DFT results

Within SevenNet-0 (machine-learned potential), AuBe5-type ZrNi5 (space group F-43m) is found to have an average volume per atom of 12.5 Å^3/atom.

Within PBEsol, In2Ga2AlAs5 (space group I-4m2, no. 119) is found to have a Voigt–Reuss–Hill shear modulus of 34.32 GPa, an isotropic Young's modulus in the Voigt–Reuss–Hill (VRH) scheme of 87.27 GPa, a single-crystal elastic constant C11 of 116.3 GPa, a single-crystal elastic constant C12 of 26.20 GPa and a single-crystal elastic constant C13 of 48.20 GPa.

Within HSE06, La2Ru2GeSi (space group P4mm) (at 4 GPa) is found to have an average volume per atom of 20.7 Å^3/atom.

In4NSbPAs (space group Cm) was studied in AM05, where its calculated band gap equals 0.00 eV.